Computed values

According to r²SCAN, a nickel-for-silicon substitution in Mo3Si [Pm-3n, #223] (remark: not checked against measurements) has a ΔEf relative to the most stable Ni site (Mo-rich limit set by E_f = 0 for a native defect) of 0.00 eV, a ΔEf relative to the most stable Ni site (Si-rich limit set by E_f = 0 for a native defect) of 1.32 eV and a relative formation energy of Ni (most stable site = 0) at chemical potentials midway between the two limits of 0.00 eV.